Task: estimate the HSE06 result for a substitutional germanium impurity at the yttrium site in bixbyite yttrium sesquioxide (charge 0, spin 1/2, on the Y site with 6 O at a mean 2.28 Å, about C3 symmetry, nucleus: Y with 6 O at 2.26 to 2.31 Å, 5.17 Å from the atom with the most spin, mean of 3 alike) (remark: this charge is never the stable one; the isotropic part lacks core polarization).
Answer: ⁸⁹Y HFC principal value (smallest in magnitude) -0.47 MHz, intermediate-magnitude principal component of A(⁸⁹Y) -0.51 MHz and yttrium-89 principal hyperfine coupling of greatest magnitude -0.57 MHz